Calculated properties

Nb5Ru6Pt [Immm] by HISS -> N(E) within ~0.4 eV of EF 0.389 states/eV per atom
SnKBr3 [Cmcm, No. 63], neutral Sn-on-Br antisite defect (next to 2 Sn), calculated in a cell of 30 atoms by r2SCAN -> net spin magnetization integrated over the cell 1 μ_B, largest local magnetic moment (spin contribution) 0.220 μ_B
Pd5Fe [Cmmm, No. 65] by PET-OMat-S (machine-learned potential) -> B0 141 GPa
orthorhombic CoLa2O4, N-for-O substitution (6-fold site), on 1 of 16 sublattice sites by r2SCAN -> lattice parameter along the a axis 5.379 angstrom, b-axis lattice constant 12.83 angstrom, c lattice constant 5.458 angstrom, mean distance between the dopant and its 2 nearest neighbours 1.811 angstrom, change in average atomic volume -1.463 %